First-principles data

Compound; System; Theory; Remark; Net s spin on the atom (in its PAW sphere) [electrons]; Net p spin on the atom (in its PAW sphere) [electrons]; Net d spin on the atom (in its PAW sphere) [electrons]
amorphous InGaZnO4 (cooled at 3 K/ps); "In atom (neighbours O at 2.09, 2.14, 2.15, 2.18 and 2.31 Å; nearest metal Ga at 3.06 Å; 2.05 Å from the defect) at an O vacancy (charge +1; the missing O was bonded to 2 In and 1 Zn; nearest metals In at 2.0 Å, In at 2.1 Å, Zn at 2.1 Å, Ga at 2.9 Å and Zn at 3.4 Å)"; HSE06 on r²SCAN geometries; "a learned potential made the glass; this form is never the stable one in HSE06"; 0.034; 0.022; 0.009